zincblende gallium phosphide by DFT (PBEsol) => mean lattice thermal conductivity at 300 K 104.9 W/(m K), mean lattice thermal conductivity at 300 K with a single isotope of each element 117.1 W/(m K) [observed: thermal conductivity 0.77 W/(cm K) (300 K, n-type)]
CaMg2As2 (P-3m1, #164), 1 GPa by PET-OMat-S (machine-learned potential) => mean lattice thermal conductivity at 300 K 5.963 W/(m K), lattice thermal conductivity across the c axis at 300 K 6.242 W/(m K), lattice thermal conductivity along the c axis at 300 K 5.406 W/(m K), mean lattice thermal conductivity at 300 K with a single isotope of each element 6.032 W/(m K)